DFT results

Calculations on the reaction O-H* + Si2H6 → O-SiH3* + SiH4 (first ligand exchange) on amorphous SiO2 surface bearing 4.1 OH groups per nm² (surface cell area 1.45 nm²) with ωB97M-V//r2SCAN+rVV10 (remark: not checked against measurements; one patch of a glass that a learned potential made) yield an adsorption energy before reaction (negative if bound) of -0.56 eV, a reaction energy (from the separated reactants to the separated products) of -1.19 eV, a reaction energy (from the separated reactants to the adsorbed products, before desorption) of -1.52 eV and a desorption energy of the gaseous product of 0.34 eV.
Calculations on a Ga atom (bonded to 5 O; 3.39 Å from the defect) at interstitial H (charge -1; as H on metal; nearest metals Ga at 1.7 Å, In at 2.0 Å, In at 2.4 Å, In at 3.2 Å and Ga at 3.4 Å) in amorphous InGaZnO4 of low density (4.75 g/cm³) with LAK on r2SCAN geometries (remark: such values missed their lab check; a learned potential made the glass; usually not the lowest form at this charge) yield a quadrupole coupling C_Q of ⁷¹Ga of 13.3 MHz.
With optB88-vdW//rev-vdW-DF2, we obtain for CH3C(O)NCH2(ads) on Ru(0001) (remark: the same calculation in rev-vdW-DF2 missed its lab check) an adsorption energy (negative if bound) of -2.87 eV and a formation energy (against CH4(g), NH3(g), H2O(g) and H2(g)) of 1.96 eV.
Calculations on AlN (wurtzite), Ga content 12.5% and Lu content 12.5% of cation sites (unstressed single-domain crystal, disorder represented by a single Al36Ga6Lu6N48 quasirandom cell) with PBEsol (remark: not checked against measurements) yield an elastic constant C11 of 321 GPa, an elastic constant C12 of 134 GPa, an elastic constant C13 of 117 GPa, an elastic constant C33 of 290 GPa and an elastic constant C44 of 93 GPa.
With scalar-relativistic r2SCAN, we obtain for a single gas-phase pair of neutral In and Os atoms (lowest-lying electronic state obtained) a highest occupied orbital energy (1.5 Å apart) of -4.37 eV, a highest occupied orbital energy (1.6 Å apart) of -4.52 eV, a highest occupied orbital energy (1.8 Å apart) of -4.38 eV, a highest occupied orbital energy (2 Å apart) of -3.90 eV, a highest occupied orbital energy (2.2 Å apart) of -4.51 eV and a highest occupied orbital energy (2.4 Å apart) of -4.63 eV.
With rev-vdW-DF2, we obtain for SiBr(CH3)2(ads) on Mo(110) (remark: some starts fell apart, so it may be short-lived) a shortest bond from adsorbate Br to surface Mo of 2.69 Å, a longest C-Si bond length within the adsorbate of 1.93 Å and a Si-Br bond length within the adsorbate of 2.66 Å.
Calculations on an N atom (bonded to C and N, and to Hf of the surface) of intact adsorbed 1,2,4-triazole on hydroxylated m-HfO2(-111) with terminal and bridging OH coverages of 2.3 and 2.3 nm⁻² (θ = 0.76 nm⁻²) with PBEsol ΔSCF on r2SCAN+rVV10 geometries (remark: its lab check passed, but had no case like this) yield a core-level N 1s binding energy (from the vacuum level of the adsorbate-free surface, calibrated to one measured line) of 405.49 eV.
With rev-vdW-DF2, we obtain for the reaction of gaseous WCl6 with 5 SiH4(g) to give solid WSi2, 3 SiCl2(g) and 10 H2(g) (remark: this method missed its lab check, putting depositions too far uphill) an electronic reaction energy of -0.68 eV, a reaction free energy with each gas at 1 bar (200 °C) of -5.28 eV, a reaction free energy with each gas at 1 bar (300 °C) of -6.14 eV and a reaction free energy with each gas at 1 bar (400 °C) of -7.03 eV.
Calculations on the reaction Si-H* + MoOF4 → Si-(MoOF4·H)* on Si(100)-(2×1):H with one H per dimer atom (1.18 nm² surface unit cell) with r2SCAN+rVV10 yield a H-Mo distance at the transition state (a bond that the reaction forms) of 1.89 Å, a O-Si distance at the transition state (a bond that the reaction forms) of 2.04 Å, a Si-H distance at the transition state (a bond that the reaction breaks) of 1.62 Å and a lower bound on the transition state's imaginary frequency of 164 cm-1.